Calculated properties

formula	symmetry	functional	cell volume per atom [Å3/atom]
trigonal Na2Cd3SnO6	No. 151	r2SCAN	12.6
LuW2C3	P63/mmc	r2SCAN	11.3
Ti6Sb2O	P-3m1	PBEsol	15.5
cubic TlBiTe2	No. 227	r²SCAN+rVV10	34.5
monoclinic HgCd3GeTe6	No. 5	HSE06	35.3
Lu2ZrS5	Pnma	r²SCAN+rVV10	19.5
orthorhombic AlSbO4	No. 65	HSE06	10.2
cubic TlNbO3	No. 227	r2SCAN	15.2